At the LAK on r²SCAN geometries level, an In atom (with a share of the trapped electrons; neighbours O at 2.21, 2.21, 2.24 and 2.50 Å; H at 2.03 Å; nearest metal Ga at 2.71 Å; 1.71 Å from the defect) at an O vacancy with one H 2.1 Å away (charge -1; as H on metal; the missing O was bonded to 1 In and 2 Ga; the metals nearest to the vacant site are Ga at 1.4 Å, In at 1.7 Å, Ga at 2.5 Å, Ga at 3.4 Å and Ga at 3.4 Å) in amorphous In-Ga mixed oxide with a molar In-to-Ga ratio of 1:1 (remark: such values missed their lab check, which had only other elements; a learned potential made the glass; the structure isn't a minimum in HSE06; metals trap two of the electrons, and in HSE06 such forms are almost never as stable as charge +1) shows a ¹¹⁵In C_Q of -260 MHz and an asymmetry ηQ of the quadrupole coupling tensor of 0.76. According to LAK on r²SCAN geometries, an In atom (bonded to 6 O at 2.12 to 2.31 Å) (the lower in coupling of 2 such) in glassy In2O3 (melt-quench model no. 6, without defects) (remark: such values missed their lab check, which had only other elements; a learned potential made the glass) has a ¹¹⁵In C_Q of -155 MHz. According to r2SCAN, an In atom (neighbours O at 2.13, 2.15, 2.16, 2.18, 2.25 and 2.26 Å; nearest metal In at 3.20 Å; 2.8 Å from the defect) at interstitial H (charge +1; as a hydroxyl; nearest metals In at 2.6 Å, In at 2.7 Å, In at 2.8 Å, In at 2.9 Å and In at 3.0 Å) in amorphous In-Zn oxide (In:Zn = 5:1) (remark: such values missed their lab check, which had only other elements; a learned potential made the glass) has a ¹¹⁵In C_Q of -71 MHz and an asymmetry ηQ of the quadrupole coupling tensor of 0.74. At the r2SCAN level, an In atom (bonded to 5 O; 3.93 Å from the defect) at an O vacancy (charge +2; the missing O was bonded to 1 In and 2 Ga; nearest metals Ga at 2.1 Å, In at 2.1 Å, Ga at 2.2 Å, Ga at 2.6 Å and Ga at 3.4 Å) in amorphous In-Ga oxide (In:Ga = 1:2) (remark: such values missed their lab check, which had only other elements; a learned potential made the glass) shows a ¹¹⁵In C_Q of -232 MHz and an asymmetry ηQ of the quadrupole coupling tensor of 0.62. According to HSE06 on r²SCAN geometries, an In atom (bonded to 5 O; to 6 O without the defect; 2.65 Å from the defect) at interstitial H (charge +1; as a hydroxyl; nearest metals Ga at 2.3 Å, In at 2.7 Å, In at 2.7 Å, In at 2.9 Å and In at 2.9 Å) in amorphous In-Ga-Zn oxide (In:Ga:Zn = 3:1:2) (remark: such values missed their lab check, which had only other elements; a learned potential made the glass; includes a lasting rearrangement of the glass) has a ¹¹⁵In C_Q of 304 MHz. According to HSE06 on r²SCAN geometries, an In atom (bonded to 5 O; to 6 O without the defect; 3.44 Å from the defect) at interstitial H (charge +1; as a hydroxyl; nearest metals Zn at 2.4 Å, In at 2.6 Å, Zn at 2.8 Å, In at 2.9 Å and In at 2.9 Å) in amorphous In-Zn oxide (In:Zn = 2:1) (remark: such values missed their lab check, which had only other elements; a learned potential made the glass) has a ¹¹⁵In C_Q of -209 MHz. At the r2SCAN level, an In atom (bonded to 5 O; to 6 O without the defect; 2.40 Å from the defect) at an O vacancy (charge +2; the missing O was bonded to 4 In; nearest metals In at 2.1 Å, In at 2.2 Å, In at 2.4 Å, In at 2.6 Å and In at 3.5 Å) in amorphous In-Ga oxide (In:Ga = 3:1) (remark: such values missed their lab check, which had only other elements; a learned potential made the glass; the structure isn't a minimum in HSE06) shows a ¹¹⁵In C_Q of -151 MHz and an asymmetry ηQ of the quadrupole coupling tensor of 0.72. At the LAK on r²SCAN geometries level, an In atom (with a share of the trapped electrons; neighbours O at 2.15, 2.15, 2.23, 2.25 and 2.33 Å; nearest metal In at 3.07 Å; 2.63 Å from the defect) at interstitial H (charge -1; as a hydroxyl; nearest metals In at 2.6 Å, In at 2.6 Å, Ga at 2.8 Å, Ga at 2.9 Å and In at 2.9 Å) in amorphous In-Ga oxide (In:Ga = 2:1) (remark: such values missed their lab check, which had only other elements; a learned potential made the glass; it may ionize in a larger cell; metals trap two of the electrons, and in HSE06 such forms are almost never as stable as charge +1; includes a lasting rearrangement of the glass) shows a ¹¹⁵In C_Q of 146 MHz and an asymmetry ηQ of the quadrupole coupling tensor of 0.42. According to r²SCAN with semicore states, an In atom (bonded to 5 O at 2.01 to 2.35 Å) in amorphous In-Ga-Zn oxide (In:Ga:Zn = 3:2:1) (defect-free, quenched sample 8) (remark: such values missed their lab check, which had only other elements; a learned potential made the glass) has a ¹¹⁵In C_Q of -326 MHz. At the r²SCAN with semicore states level, an In atom (bonded to 6 O at 2.04 to 2.53 Å) in In-Ga-Zn oxide (amorphous, 10:1:1 metal atomic ratio) (melt-quench model no. 5, without defects) (remark: such values missed their lab check, which had only other elements; a learned potential made the glass) shows a ¹¹⁵In C_Q of -328 MHz. According to r2SCAN, an In atom (bonded to 5 O; 3.34 Å from the defect) at an O vacancy (charge +2; the missing O was bonded to 3 In and 1 Zn; nearest metals Zn at 1.8 Å, In at 2.5 Å, In at 2.7 Å, In at 2.7 Å and Zn at 3.0 Å) in amorphous In-Zn oxide (In:Zn = 1:1) (remark: such values missed their lab check, which had only other elements; a learned potential made the glass; includes a lasting rearrangement of the glass) has a ¹¹⁵In C_Q of -99 MHz and an asymmetry ηQ of the quadrupole coupling tensor of 0.70. According to HSE06 on r²SCAN geometries, an In atom (bonded to 6 O; 2.82 Å from the defect) at interstitial H (charge -1; as a hydroxyl; nearest metals Zn at 2.5 Å, Zn at 2.8 Å, In at 2.8 Å, In at 2.8 Å and Zn at 2.8 Å) in In-Ga-Zn oxide (amorphous, 5:1:3 metal atomic ratio) (remark: such values missed their lab check, which had only other elements; a learned potential made the glass; it may ionize in a larger cell; metals trap two of the electrons, and in HSE06 such forms are almost never as stable as charge +1; includes a lasting rearrangement of the glass) has a ¹¹⁵In C_Q of 311 MHz. At the HSE06 on r²SCAN geometries level, an In atom (bonded to 5 O; 3.86 Å from the defect) at an O vacancy holding two H (charge 0; as two H on metals; the missing O was bonded to 2 In and 1 Ga; nearest metals In at 1.8 Å, Ga at 2.0 Å, In at 2.9 Å, Zn at 3.1 Å and In at 3.3 Å) in In-Ga-Zn oxide (amorphous, 3:1:1 metal atomic ratio) (remark: such values missed their lab check, which had only other elements; a learned potential made the glass; includes a lasting rearrangement of the glass) shows a ¹¹⁵In C_Q of 326 MHz. At the r2SCAN level, an In atom (bonded to 5 O; to 6 O without the defect; 2.31 Å from the defect) at an O vacancy holding one H (charge +1; as H on metal; the missing O was bonded to 2 In and 1 Ga; nearest metals Ga at 1.9 Å, In at 2.3 Å, In at 2.3 Å, Zn at 3.0 Å and In at 3.7 Å) in In-Ga-Zn oxide (amorphous, 1:2:1 metal atomic ratio) (remark: such values missed their lab check, which had only other elements; a learned potential made the glass) shows a ¹¹⁵In C_Q of 88 MHz and an asymmetry ηQ of the quadrupole coupling tensor of 0.32. At the r2SCAN level, an In atom (bonded to 6 O; 3.99 Å from the defect) at an O vacancy holding one H (charge -1; as H on metal; the missing O was bonded to 1 In and 2 Ga; nearest metals Ga at 1.6 Å, In at 1.7 Å, Ga at 2.1 Å, In at 3.5 Å and In at 3.6 Å) in amorphous In-Ga-Zn oxide (In:Ga:Zn = 4:1:1) (remark: such values missed their lab check, which had only other elements; a learned potential made the glass; it may ionize in a larger cell; metals trap two of the electrons, and in HSE06 such forms are almost never as stable as charge +1; the sign means little, as η is near 1) shows a ¹¹⁵In C_Q of -205 MHz and an asymmetry ηQ of the quadrupole coupling tensor of 0.90. At the LAK on r²SCAN geometries level, an In atom (bonded to 6 O; 2.68 Å from the defect) at an O vacancy holding two H (charge +2; as one H on metal and a hydroxyl; the missing O was bonded to 1 In, 2 Ga and 1 Zn; nearest metals Ga at 1.7 Å, Zn at 2.0 Å, In at 2.2 Å, Ga at 2.9 Å and In at 3.8 Å) in In-Ga-Zn oxide (amorphous, 2:1:1 metal atomic ratio) (remark: such values missed their lab check, which had only other elements; a learned potential made the glass) shows a ¹¹⁵In C_Q of -196 MHz.